A Zn atom (neighbours O at 1.92, 2.00 and 2.08 Å; H at 1.67 Å; nearest metal Ga at 2.95 Å; 1.67 Å from the defect) at interstitial H (charge -1; as H on metal; nearest metals Zn at 1.7 Å, In at 2.1 Å, Zn at 2.9 Å, In at 2.9 Å and Ga at 3.3 Å) in amorphous InGaZnO4 of low density (4.75 g/cm³) was studied in HSE06 ΔSCF on r2SCAN geometries (remark: not checked against measurements; a learned potential made the glass; usually not the lowest form at this charge; without the cell's charged background, about 0.2 eV higher per unit of positive charge), where its Zn 2p binding energy relative to the average for zinc in the defect-free film equals -0.22 eV.

A Zn atom (neighbours O at 1.86, 1.87 and 1.89 Å; nearest metal Zn at 3.18 Å; 2.5 Å from the defect) at interstitial H (charge +1; as a hydroxyl; nearest metals Zn at 2.5 Å, In at 2.6 Å, In at 2.7 Å, In at 2.9 Å and In at 3.2 Å) in a-In–Ga–Zn–O with cation ratio In:Ga:Zn = 2:1:1 was studied in LAK ΔSCF on r2SCAN geometries (remark: not checked against measurements; a learned potential made the glass; without the cell's charged background, about 0.2 eV higher per unit of positive charge), where its Zn 2p binding energy relative to the average for zinc in the defect-free film equals 0.09 eV.

A Zn atom (neighbours O at 1.95, 1.95, 1.95 and 2.05 Å; nearest metal In at 2.92 Å) in a-In–Ga–Zn–O with cation ratio In:Ga:Zn = 5:1:3 (pristine, quenched model 1) was studied in HSE06 ΔSCF on r2SCAN geometries (remark: not checked against measurements; a learned potential made the glass), where its Zn 2p binding energy relative to the average for zinc in the defect-free film equals 0.18 eV.

A Zn atom (neighbours O at 1.90, 1.96 and 2.00 Å; H at 1.64 Å; nearest metal Zn at 2.70 Å; 1.64 Å from the defect) at an O vacancy holding one H (charge -1; as H on metal; the missing O was bonded to 1 In, 1 Ga and 2 Zn; nearest metals In at 1.7 Å, In at 2.1 Å, Zn at 2.2 Å, Ga at 2.7 Å and Zn at 3.2 Å) in amorphous In-Ga-Zn oxide (In:Ga:Zn = 1:1:2) was studied in LAK ΔSCF on r2SCAN geometries (remark: not checked against measurements; a learned potential made the glass; metals trap two of the electrons, and in HSE06 such forms are almost never as stable as charge +1; includes a lasting rearrangement of the glass; without the cell's charged background, about 0.2 eV higher per unit of positive charge), where its Zn 2p binding energy relative to the average for zinc in the defect-free film equals -0.31 eV.

Within HSE06 ΔSCF on r2SCAN geometries, a Zn atom (neighbours O at 1.94, 2.00, 2.01 and 2.11 Å; nearest metal Zn at 2.87 Å) in amorphous In-Ga-Zn oxide (In:Ga:Zn = 1:3:6) (defect-free, quenched sample 4) (remark: not checked against measurements; a learned potential made the glass) is found to have a Zn 2p binding energy relative to the average for zinc in the defect-free film of 0.57 eV.

A Zn atom (neighbours O at 1.89, 1.90 and 1.90 Å; nearest metal Zn at 3.01 Å; 2.31 Å from the defect) at an O vacancy (charge +2; the missing O was bonded to 1 In and 3 Zn; nearest metals Zn at 2.0 Å, Zn at 2.3 Å, In at 2.4 Å, Zn at 2.6 Å and Zn at 3.3 Å) in amorphous In-Ga-Zn oxide (In:Ga:Zn = 1:1:4) was studied in HSE06 ΔSCF on r2SCAN geometries (remark: not checked against measurements; a learned potential made the glass; without the cell's charged background, about 0.2 eV higher per unit of positive charge), where its Zn 2p binding energy relative to the average for zinc in the defect-free film equals 0.94 eV.

Within HSE06 ΔSCF on r2SCAN geometries, a Zn atom (with a share of the trapped electrons; neighbours O at 1.88, 2.03 and 2.26 Å; nearest metal Zn at 2.45 Å; 1.56 Å from the defect) at an O vacancy (charge 0; the missing O was bonded to 1 In and 3 Zn; nearest metals Zn at 1.5 Å, Zn at 1.6 Å, In at 2.0 Å, Zn at 3.1 Å and Ga at 3.6 Å) in a-In–Ga–Zn–O with cation ratio In:Ga:Zn = 2:1:2 (remark: not checked against measurements; a learned potential made the glass) is found to have a Zn 2p binding energy relative to the average for zinc in the defect-free film of 0.02 eV.

A Zn atom (with a share of the trapped electrons; neighbours O at 1.94, 1.94 and 2.03 Å; nearest metal In at 2.68 Å; 1.68 Å from the defect) at an O vacancy (charge 0; the missing O was bonded to 1 In and 4 Zn; nearest metals Zn at 1.7 Å, Zn at 1.7 Å, In at 2.3 Å, Zn at 2.3 Å and Zn at 2.4 Å) in amorphous In-Zn oxide (In:Zn = 1:5) was studied in LAK ΔSCF on r2SCAN geometries (remark: not checked against measurements; a learned potential made the glass; it may ionize in a larger cell), where its Zn 2p binding energy relative to the average for zinc in the defect-free film equals -0.18 eV.